Simulation summary

1. 4H-SiC, O dopant on a C site, 4H polytype, C(h) site, q = +1, 1 unpaired electron, no phonon-carrier scattering, defect concentration 1×10²⁰ cm⁻³, directionally averaged: PBEsol (partly with r²SCAN force constants) + T-matrix and Boltzmann transport (remark: the same calculation in r2SCAN missed its lab check on dopants that give free carriers; the defect's scattering is probably a little low; leaves out scattering by the defect's spin or reorientation; from a small supercell, whose images affect the defect strongly) reduction of the lattice thermal conductivity at 300 K 58 %, added thermal resistivity at 300 K 3.2 m K/kW
2. wurtzite GaN in P63mc, O dopant on a N site, charge state +1, free-carrier scattering neglected, defect concentration 1 × 10²⁰ cm⁻³, directionally averaged: PBEsol (partly with r²SCAN force constants) + T-matrix and Boltzmann transport (remark: the same calculation in r2SCAN missed its lab check on dopants that give free carriers; the defect's scattering is probably a little low) reduction of the lattice thermal conductivity at 300 K 18 %, added thermal resistivity at 300 K 0.98 m K/kW
3. zinc blende InAs in F-43m, Be dopant on an In site, q = -1, n_def = 1 × 10²⁰ cm⁻³, no scattering by free carriers: r²SCAN + T-matrix and Boltzmann transport (remark: this method missed its lab check on dopants that give free carriers; the defect's scattering is probably a little low; the host's gap nearly or wholly closes in this functional) reduction of the lattice thermal conductivity at 300 K 31 %, added thermal resistivity at 300 K 19 m K/kW
4. cubic GaP, Co dopant on a Ga site, q = -1, S = 3/2, without phonon–carrier scattering, n_def = 1×10²⁰ cm⁻³: HSE06 (partly with r²SCAN force constants) + T-matrix and Boltzmann transport (remark: the same calculation in r2SCAN missed its lab check on dopants that give free carriers; the defect's scattering is probably a little low; leaves out scattering by the defect's spin or reorientation; the change in the bonds probably reaches beyond the atoms calculated) reduction of the lattice thermal conductivity at 300 K 20 %, added thermal resistivity at 300 K 2.2 m K/kW
5. ZnInGaO4 in R3m, Ca dopant on an In site, ordered approximant, 1e20 defects/cc, each with charge -1, excl. free-carrier scattering, directional avg.: HSE06 (partly with r²SCAN force constants) + T-matrix and Boltzmann transport (remark: the same calculation in r2SCAN missed its lab check on dopants that give free carriers; the defect's scattering is probably a little low; the real, disordered material conducts heat much less well; probably a little high, from the phonon mesh) reduction of the lattice thermal conductivity at 300 K 7.0 %, added thermal resistivity at 300 K 3.0 m K/kW
6. rutile SnO2, Nb dopant on a Sn site, charge state +1, free-carrier scattering neglected, defect concentration 1 × 10²⁰ cm⁻³, directionally averaged: r²SCAN + T-matrix and Boltzmann transport (remark: this method missed its lab check on dopants that give free carriers; the defect's scattering is probably a little low; the change in the bonds probably reaches beyond the atoms calculated) reduction of the lattice thermal conductivity at 300 K 13 %, added thermal resistivity at 300 K 3.1 m K/kW
7. cubic BN, Co dopant on a B site, q = -1, S = 3/2, without phonon–carrier scattering, n_def = 1×10²⁰ cm⁻³: r²SCAN + T-matrix and Boltzmann transport (remark: this method missed its lab check on dopants that give free carriers; the defect's scattering is probably a little low; leaves out scattering by the defect's spin or reorientation) reduction of the lattice thermal conductivity at 300 K 57 %, added thermal resistivity at 300 K 1.6 m K/kW
8. cubic GaAs, C dopant on a Ga site, charge state q = 0, spin S = 1/2, defect density 1×10²⁰ cm⁻³: HSE06 (partly with r²SCAN force constants) + T-matrix and Boltzmann transport (remark: the same calculation in r2SCAN missed its lab check; leaves out scattering by the defect's spin or reorientation; the change in the bonds probably reaches beyond the atoms calculated; from a small supercell, whose images affect the defect strongly) reduction of the lattice thermal conductivity at 300 K 38 %, added thermal resistivity at 300 K 13 m K/kW
9. bixbyite In2O3 in Ia-3, P dopant on an O site, 1E20 defects/cm3 of charge +5, P shifted off its lattice site (interstitial-like, adjacent vacancy), phonon scattering by carriers not included: r²SCAN + T-matrix and Boltzmann transport (remark: this method missed its lab check on dopants that give free carriers; the defect's scattering is probably a little low; may not be converged in the phonon mesh; rough, as an atom is too loosely held to be harmonic) reduction of the lattice thermal conductivity at 300 K 59 %, added thermal resistivity at 300 K 110 m K/kW
10. zinc blende Ge0.5Si0.5 in F-43m, Mn dopant on a Si site, 1×10²⁰ neutral defects per cm³, each with 3 unpaired electrons, host modeled as ordered: HSE06 (partly with r²SCAN force constants) + T-matrix and Boltzmann transport (remark: the same calculation in r2SCAN missed its lab check; leaves out scattering by the defect's spin or reorientation; rough, as its electronic state depends on the k-points; the real, disordered material conducts heat much less well) reduction of the lattice thermal conductivity at 300 K 77 %, added thermal resistivity at 300 K 25 m K/kW
11. β-Ga2O3, N dopant on an O site, O site (CN = 3, shared by two Ga tetrahedra), charge-neutral, spin 2S = 1, 1x10^20 defects per cm³, mean over crystal directions: r²SCAN + T-matrix and Boltzmann transport (remark: this method missed its lab check; leaves out scattering by the defect's spin or reorientation; probably a little high, from the phonon mesh) reduction of the lattice thermal conductivity at 300 K 2.1 %, added thermal resistivity at 300 K 1.1 m K/kW
12. cubic diamond (C), substitutional Se impurity, q = +2, n_def = 1 × 10²⁰ cm⁻³, no scattering by free carriers: PBEsol (partly with r²SCAN force constants) + T-matrix and Boltzmann transport (remark: the same calculation in r2SCAN missed its lab check on dopants that give free carriers; from a small supercell, whose images affect the defect strongly) reduction of the lattice thermal conductivity at 300 K 75 %, added thermal resistivity at 300 K 1.3 m K/kW
13. Ge-I, substitutional Ca impurity, 1E20 defects/cm3 of charge -2, Ca shifted off its lattice site (interstitial-like, adjacent vacancy), phonon scattering by carriers not included: r²SCAN + T-matrix and Boltzmann transport (remark: this method missed its lab check on dopants that give free carriers) reduction of the lattice thermal conductivity at 300 K 60 %, added thermal resistivity at 300 K 24 m K/kW
14. beta-Si3N4, Sc dopant on a Si site, charge state -1, free-carrier scattering neglected, defect concentration 1 × 10²⁰ cm⁻³, directionally averaged: PBEsol (partly with r²SCAN force constants) + T-matrix and Boltzmann transport (remark: the same calculation in r2SCAN missed its lab check on dopants that give free carriers; the defect's scattering is probably a little low; this method makes the pure crystal's conductivity far too high; a defect's relative effect may be much too large) reduction of the lattice thermal conductivity at 300 K 59 %
15. w-AlN, B dopant on an Al site, defect charge q = 0, n_def = 1 × 10^20 cm^-3, orientation-averaged: r²SCAN + T-matrix and Boltzmann transport (remark: this method missed its lab check) reduction of the lattice thermal conductivity at 300 K 24 %, added thermal resistivity at 300 K 0.94 m K/kW
16. alpha-Al2O3, Fe dopant on an Al site, charge q = 0, 2S = 5, n_def = 1×10²⁰ cm⁻³, direction-averaged: HSE06 (partly with r²SCAN force constants) + T-matrix and Boltzmann transport (remark: the same calculation in r2SCAN missed its lab check; leaves out scattering by the defect's spin or reorientation) reduction of the lattice thermal conductivity at 300 K 11 %, added thermal resistivity at 300 K 3.3 m K/kW
17. c-Si, substitutional Ti impurity, neutral defects at 1e20 cm⁻³: PBEsol (partly with r²SCAN force constants) + T-matrix and Boltzmann transport (remark: the same calculation in r2SCAN missed its lab check; from a small supercell, whose images affect the defect strongly) reduction of the lattice thermal conductivity at 300 K 57 %, added thermal resistivity at 300 K 10 m K/kW
18. cubic BAs in F-43m, Fe dopant on a B site, q = +1, n_def = 1 × 10²⁰ cm⁻³, no scattering by free carriers: HSE06 (partly with r²SCAN force constants) + T-matrix and Boltzmann transport (remark: the same calculation in r2SCAN missed its lab check on dopants that give free carriers; from a small supercell, whose images affect the defect strongly) reduction of the lattice thermal conductivity at 300 K 90 %, added thermal resistivity at 300 K 5.3 m K/kW
19. MgO in Fm-3m, Zn interstitial defect, q = +2, n_def = 1 × 10²⁰ cm⁻³, no scattering by free carriers: HSE06 (partly with r²SCAN force constants) + T-matrix and Boltzmann transport (remark: the same calculation in r2SCAN missed its lab check on dopants that give free carriers; the defect's scattering is probably a little low) reduction of the lattice thermal conductivity at 300 K 43 %, added thermal resistivity at 300 K 14 m K/kW
20. zinc blende ZnSe, B dopant on a Zn site, q = +1, n_def = 1 × 10²⁰ cm⁻³, no scattering by free carriers: PBEsol (partly with r²SCAN force constants) + T-matrix and Boltzmann transport (remark: the same calculation in r2SCAN missed its lab check on dopants that give free carriers; the defect's scattering is probably a little low) reduction of the lattice thermal conductivity at 300 K 19 %, added thermal resistivity at 300 K 13 m K/kW
21. B4 ZnO, Au dopant on a Zn site, q = -1, Au relaxed off-site, no electron–phonon scattering, defect density 1e20 cm⁻³, isotropic average: PBEsol (partly with r²SCAN force constants) + T-matrix and Boltzmann transport (remark: the same calculation in r2SCAN missed its lab check on dopants that give free carriers; the defect's scattering is probably a little low) reduction of the lattice thermal conductivity at 300 K 51 %, added thermal resistivity at 300 K 23 m K/kW
22. zinc-blende AlP in F-43m, Zr on Al's site, charge +1, no free-carrier scattering, 1e20 defects/cm³: r²SCAN + T-matrix and Boltzmann transport (remark: this method missed its lab check on dopants that give free carriers; the defect's scattering is probably a little low) reduction of the lattice thermal conductivity at 300 K 59 %, added thermal resistivity at 300 K 14 m K/kW
23. monoclinic HfO2 in P21/c, Li on Hf's site, charge -3, no free-carrier scattering, 1e20 defects/cm³, averaged over directions: PBEsol (partly with r²SCAN force constants) + T-matrix and Boltzmann transport (remark: the same calculation in r2SCAN missed its lab check on dopants that give free carriers; the defect's scattering is probably a little low; the host's anharmonic force constants fit less well than usual; rough, as an atom is too loosely held to be harmonic) reduction of the lattice thermal conductivity at 300 K 30 %, added thermal resistivity at 300 K 32 m K/kW